formula & symmetry & theory & bulk modulus B [GPa] \\
\hline
Ba2YS3 & P-3m1 & DFT (PBEsol) & 62 \\